Simulation summary

crystal & space group & system & theory & remark & result \\
\hline
monoclinic Na$_{2}$YScSe$_{4}$ & #10 & substitutional S impurity at the Se site (next to 3 Na, 2 Sc and 1 Y), 6.25% S doping & HISS & - & calculated largest energy gap near the Fermi level 2.858 eV; calculated electronic gap between occupied and empty levels 2.858 eV \\
Pd4Cu5 & Immm & - & DFT-PBEsol & - & average volume per atom 12.9 A^3/atom \\
monoclinic ordered Ba$_{0.5}$Sr$_{1.5}$CuAsO & #6 & - & DFT (r2SCAN) & - & average volume per atom 22.1 A^3/atom \\
Nb3AlC2N2 & P3m1 & neutral N vacancy (next to 3 Al and 1 Nb), 32-atom cell, from the pure elements & DFT-PBEsol & - & formation enthalpy 3.75 eV \\
rhombohedral LiLa$_{2}$FeO$_{6}$ & #148 & substitutional Cd impurity at the Li site, 1/4 substitution & r²SCAN+rVV10 & not the ground state & total spin moment per cell 11 μB; maximum atom-resolved spin moment 2.321 μB \\
orthorhombic ordered Cs$_{1.5}$Rb$_{0.5}$PdH$_{2}$ & #38 & - & DFT-PBEsol & doubtful & directionally averaged hole effective mass (harmonic mean) 0.903 m0 \\
SnGe4Se4Te & R3m & (11-20) surface, 6.0 Å film & hybrid DFT (HSE06) & - & calculated bandgap energy 1.15 eV \\
trigonal ordered Hf$_{0.75}$Zr$_{0.25}$S$_{1.25}$Se$_{0.75}$ & #156 & substitutional Bi impurity at the Hf site (site 2 of 3), 1/9 substitution & SevenNet-0+D3(BJ) (machine-learned potential) & - & substitutional energy 4.26 eV \\